According to r2SCAN, Si solute atom in the [001]-tilt Σ5 (210) symmetric grain boundary of bcc W (area per solute atom of 0.90 nm²) (remark: not checked against measurements) has a free-surface segregation energy from a substitutional site in bulk W (negative if bound) (solute at its most stable site on either fracture surface) of -2.96 eV.